| formula | space group | method | result |
|---|---|---|---|
| La$_2$AgAu$_6$ | P$\bar{3}$m1 | r²SCAN | imaginary part of the dielectric constant due to interband transitions at 3 eV 7.5; imaginary part of the dielectric constant due to interband transitions at 5 eV 9.0 |
| BaIrAl4 | Pmma | r²SCAN | imaginary part of the dielectric constant due to interband transitions at 3 eV 13; imaginary part of the dielectric constant due to interband transitions at 5 eV 7.8 |
| Sc2Pt4GaGe | Amm2 | r²SCAN | imaginary part of the dielectric constant due to interband transitions at 0.5 eV 27; imaginary part of the dielectric constant due to interband transitions at 0.75 eV 17; imaginary part of the dielectric constant due to interband transitions at 1 eV 15; imaginary part of the dielectric constant due to interband transitions at 1.25 eV 19; imaginary part of the dielectric constant due to interband transitions at 1.5 eV 22; imaginary part of the dielectric constant due to interband transitions at 2 eV 21 |
| Sr$_2$Rh$_4$Sn$_3$Bi | P$\bar{4}$m2 | r²SCAN | imaginary part of the dielectric constant due to interband transitions at 3 eV 7.4; imaginary part of the dielectric constant due to interband transitions at 5 eV 7.2 |
| SrLa$_2$Mn$_2$O$_7$ | I4/mmm | r2SCAN+U | imaginary part of the dielectric constant due to interband transitions at 0.5 eV 3.0; imaginary part of the dielectric constant due to interband transitions at 0.75 eV 3.9; imaginary part of the dielectric constant due to interband transitions at 1 eV 2.6; imaginary part of the dielectric constant due to interband transitions at 1.25 eV 3.1; imaginary part of the dielectric constant due to interband transitions at 1.5 eV 9.6; imaginary part of the dielectric constant due to interband transitions at 2 eV 2.6 |
| RhSnBi | F$\bar{4}$3m | r²SCAN | imaginary part of the dielectric constant due to interband transitions at 3 eV 12; imaginary part of the dielectric constant due to interband transitions at 5 eV 8.0 |
| Ba2Pt4CuIn3 | P-4m2 | r²SCAN | imaginary part of the dielectric constant due to interband transitions at 0.5 eV 70; imaginary part of the dielectric constant due to interband transitions at 0.75 eV 37; imaginary part of the dielectric constant due to interband transitions at 1 eV 35; imaginary part of the dielectric constant due to interband transitions at 1.25 eV 21; imaginary part of the dielectric constant due to interband transitions at 1.5 eV 18; imaginary part of the dielectric constant due to interband transitions at 2 eV 12 |
| Zr$_2$RhZn | Amm2 | r²SCAN | imaginary part of the dielectric constant due to interband transitions at 0.5 eV 104; imaginary part of the dielectric constant due to interband transitions at 0.75 eV 68; imaginary part of the dielectric constant due to interband transitions at 1 eV 44; imaginary part of the dielectric constant due to interband transitions at 1.25 eV 36; imaginary part of the dielectric constant due to interband transitions at 1.5 eV 31; imaginary part of the dielectric constant due to interband transitions at 2 eV 21 |
| Hf$_3$Ni$_4$P$_4$ | Immm | r²SCAN | imaginary part of the dielectric constant due to interband transitions at 0.5 eV 58; imaginary part of the dielectric constant due to interband transitions at 0.75 eV 46; imaginary part of the dielectric constant due to interband transitions at 1 eV 32; imaginary part of the dielectric constant due to interband transitions at 1.25 eV 24; imaginary part of the dielectric constant due to interband transitions at 1.5 eV 22; imaginary part of the dielectric constant due to interband transitions at 2 eV 16 |
| Nb$_{14}$PtSn | Cmmm | r²SCAN | imaginary part of the dielectric constant due to interband transitions at 3 eV 18; imaginary part of the dielectric constant due to interband transitions at 5 eV 15 |
| CaCu$_8$Zn$_3$ | P3m1 | r²SCAN | imaginary part of the dielectric constant due to interband transitions at 3 eV 9.0; imaginary part of the dielectric constant due to interband transitions at 5 eV 5.0 |
| HfZrSbP | P$\bar{3}$m1 | r²SCAN | imaginary part of the dielectric constant due to interband transitions at 3 eV 17; imaginary part of the dielectric constant due to interband transitions at 5 eV 8.9 |
| Ti$_4$ZnGe$_7$ | I$\bar{4}$m2 | r²SCAN | imaginary part of the dielectric constant due to interband transitions at 3 eV 22; imaginary part of the dielectric constant due to interband transitions at 5 eV 14 |
| NbCuZn$_{11}$ | C2/m | r²SCAN | imaginary part of the dielectric constant due to interband transitions at 3 eV 29; imaginary part of the dielectric constant due to interband transitions at 5 eV 6.1 |
| HfTiSbAs | P63mc | r²SCAN | imaginary part of the dielectric constant due to interband transitions at 3 eV 16; imaginary part of the dielectric constant due to interband transitions at 5 eV 9.8 |
| Ba$_3$Au$_9$Sn$_2$ | Immm | r²SCAN | imaginary part of the dielectric constant due to interband transitions at 0.5 eV 50; imaginary part of the dielectric constant due to interband transitions at 0.75 eV 50; imaginary part of the dielectric constant due to interband transitions at 1 eV 45; imaginary part of the dielectric constant due to interband transitions at 1.25 eV 38; imaginary part of the dielectric constant due to interband transitions at 1.5 eV 24; imaginary part of the dielectric constant due to interband transitions at 2 eV 17 |